Within HSE06@PBE, monoclinic Al3AsP2O12 [C2] is found to have a theoretical band gap of 6.41 eV. rhombohedral LaRbO2(11-20) [R-3m] (3.8 Å thick layer) was studied in PBE+D3 (remark: doubtful: it includes the strain energy of another functional's geometry), where its surface energy equals 0.75 J/m². monoclinic Ni2PAsS2 [P2_1] was studied in revTPSS, where its theoretical band gap equals 0.00 eV. The (11-20) surface of NbMoN2 [P63/mmc] (7.3 Å film) was studied in DFT-PBE, where its surface energy equals 2.55 J/m². The (001) surface of alpha-Sr2VO4 [I4/mmm] (6.4 Å film) was studied in DFT-PBE, where its magnetic moment equals 0.11 μB per atom. The point defect Vac_In[0] in tetragonal In2PAs [P-4m2] (periodic cell with 32 atoms) was studied in DFT-PBEsol, where its theoretical gap between filled and empty levels equals 0.000 eV. Within DFT-PBE, monoclinic Zr3GeSi2N8 [Pm] (remark: doubtful) is found to have a hole mass (harmonic mean over directions) of 2.005 m_e. Co2Ni2Cu3Pd [Pmm2] was studied in EAM (force field), where its bulk modulus equals 139 GPa.